{"formula": "CsCl-type NiAl bicrystal with S-for-Al substitution at its Σ5 (310)[001] symmetric tilt boundary", "case": "1.29 solute atoms per nm²", "xc": "GGA-PBEsol", "remark": "not checked against measurements", "E_seg at the most stable site vs. the same site type in bulk NiAl (negative if bound) [eV]": -1.47}